First-principles data

Within PET-OMat-S (machine-learned potential), Hf2MoCN2 (space group Imm2) is found to have a Voigt–Reuss–Hill shear modulus of 138.6 GPa, an E$_{Hill}$ of 352.3 GPa, a ν (Hill average) of 0.271, a longitudinal sound speed in the polycrystalline material of 6.083 km/s, a polycrystalline shear wave velocity of 3.408 km/s and an elastic Debye temperature θ$_D$ of 501.2 K.
Ga8 S7 Se1 (space group P3m1) was studied in PET-OMAD-S+D3(BJ) (machine-learned potential), where its Voigt–Reuss–Hill shear modulus equals 26.29 GPa, its E$_{Hill}$ equals 65.40 GPa, its elastic stiffness constant C$_{11}$ equals 120.3 GPa, its elastic stiffness constant C$_{12}$ equals 29.88 GPa, its elastic stiffness constant C$_{13}$ equals 12.30 GPa and its elastic stiffness constant C$_{33}$ equals 60.46 GPa.